DFT results

compound & system & method & remark & QCC C_Q for Zn-67 [MHz] \\
\hline
a-In–Ga–Zn–O with cation ratio In:Ga:Zn = 1:3:2 & Zn atom (bonded to 4 O; 3.50 Å from the defect) (the lower in coupling of 2 such) at an O vacancy with one H 3.8 Å away (charge -1; as H on metal; the missing O was bonded to 3 Ga; the metals nearest to the vacant site are Ga at 1.4 Å, In at 2.1 Å, Zn at 2.4 Å, Ga at 3.3 Å and Ga at 3.4 Å) & LAK on r²SCAN geometries & such values missed their lab check; a learned potential made the glass; metals trap two of the electrons, and in HSE06 such forms are almost never as stable as charge +1 & 14.6 \\